Computed values

## YRh3Sn2 [P6/mmm, no. 191]
DFT-r2SCAN results
bulk modulus B_0: 147 GPa

## Li2Mg3HfW2O12 [R3, no. 146]
r2SCAN+U results
enthalpy of formation: -2.77 eV/atom

## Ba4Zr3O9(TeO3) [R3m, no. 160], (11-20)-oriented surface
DFT-r2SCAN results
specific surface energy: 1.41 J/m2

## α-Fe2O3 [R-3c]
DFT-HSE06 results
calculated smallest direct band-gap energy E_g,dir: 3.45 eV
expt.: smallest direct gap 2.58 eV (corundum, photoelectrochemical spectral response)

## CsAg7Bi8F32 [I4/mmm, no. 139]
DFT-PBEsol results
density ρ: 7.07 g/cm3
energy above the convex hull of competing phases: 39 meV atom⁻¹

## ScIr6Cu [Fm-3m, no. 225]
DFT-r2SCAN results
calculated band-gap energy: 0.00 eV

## Ba7Ca(O2)8 [I4/mmm]
DFT-r2SCAN results
cell volume per atom: 16.1 Å³ per atom

## PbO2 [P4/nmm, no. 129]
DFT-r2SCAN results
enthalpy of formation: -0.47 eV/atom
expt.: PbO2 (β, P42/mnm): formation enthalpy -66.12 kcal/mol (298 K)

## GeS [P31c, no. 159]
optB86b-vdW results
enthalpy of formation: -0.30 eV/atom
expt.: GeS (orthorhombic, Pnma): formation enthalpy -69 kJ/mol

## Pa3SbN4 [R-3m, no. 166], interstitial He
DFT-r2SCAN results
binding energy E_b of one inserted He atom: -1.08 eV
V(host + one He atom) − V(host): 1.9 Å3
total magnetic moment of the cell with one extra He atom relative to the pristine cell: 0.00 Bohr magnetons

## Re23OsAl24Si24 [Amm2, no. 38], compare: mixture
RPBE results
V_RPBE: 13.90 Å³ per atom
RPBE enthalpy of formation ΔH_f at 0 K: -0.402 eV/atom

## AgAlTeSe [I2_12_12_1, no. 24]
r2SCAN+rVV10 results
bulk modulus B_0: 53 GPa

## Li12BiNb3O16 [R3m, no. 160]
DFT-r2SCAN results
bulk modulus B_0: 99 GPa

## CuTiRuO6 [Cmmm, no. 65]
DFT-r2SCAN results
bulk modulus B_0: 214 GPa

## CdIn2GeN4 [Pmn2_1, no. 31]
DFT-r2SCAN results
cell volume per atom: 14.3 Å³ per atom

## CsPtIr2Te6 [P-31m, no. 162]
r2SCAN+rVV10 results
calculated band-gap energy: 0.00 eV

## Hf18Si11N22 [P-62m, no. 189]
DFT-r2SCAN results
cell volume per atom: 12.9 Å³ per atom

## Mg2TeO5 [Cmcm, no. 63]
DFT-HSE06 results
calculated smallest direct band-gap energy E_g,dir: 4.31 eV
calculated band gap with SOC: 4.32 eV
density ρ: 4.38 g/cm3
energy above the convex hull of competing phases: 32 meV atom⁻¹

## rocksalt HfO
DFT-r2SCAN results
enthalpy of formation: -2.11 eV/atom

## KNa13Ra7Ba14Hg7As14S14 [P3, no. 143]
DFT-r2SCAN results
enthalpy of formation: -1.36 eV/atom

## CaAl2S4 [Fddd, no. 70]
an estimate of Ce³⁺'s light (r2SCAN+U ΔSCF and a learned potential's force constants, scaled to measurement) results
predicted energy of the 5d–4f luminescence of Ce³⁺: 2.90 eV

## Cd(OH)F [R3m, no. 160]
r2SCAN+D4 results
total magnetic moment per atom: 0.00 μ_B/atom

## Y9RhTe8 [R-3, no. 148]
r2SCAN+rVV10 results
shear elastic modulus: 34 GPa
Young modulus: 84 GPa

## RuIr2Zn9 [P-3m1, no. 164], (01-14)-oriented surface
DFT-r2SCAN results
remark: perhaps lowered by a distortion
specific surface energy: 1.22 J/m2

## TaGaAl2 [I-4m2, no. 119]
DFT-r2SCAN results
bulk modulus B_0: 144 GPa

## Ca3O [P-3m1, no. 164], no spin
DFT-r2SCAN results
enthalpy of formation: -1.47 eV/atom

## NaTaO2(SO4) [I4/mcm]
DFT-r2SCAN results
enthalpy of formation: -2.25 eV/atom

## MgSn(BO3)2 [R-3]
r2SCAN, harmonic results
r2SCAN wavenumber of the lowest Γ-point optical phonon (negative when imaginary): 218 cm^-1
largest vibrational wavenumber at the Brillouin-zone centre (r2SCAN, LO shift omitted): 1247 cm^-1
r2SCAN minimum phonon frequency ω_min over cell-doubling modes (< 0 if imaginary): 101 cm^-1
frequency of the leading phonon instability in r²SCAN (negative, 0 if no mode is unstable): 0 cm^-1
maximum phonon wavenumber at the r2SCAN level: 1412 cm^-1
r²SCAN mean phonon frequency: 555 cm^-1

## La3Pd2Ga [Cmcm]
DFT-r2SCAN results
total magnetic moment per atom: 0.00 μ_B/atom

## La4Pd6O19 [I23, no. 197]
DFT-r2SCAN results
cell volume per atom: 12.5 Å³ per atom

## Lu12AlZr10O38(PO4) [Cm]
DFT-r2SCAN results
enthalpy of formation: -3.61 eV/atom

## CoGa5(BO3)6 [P-3, no. 147]
DFT-r2SCAN results
enthalpy of formation: -2.26 eV/atom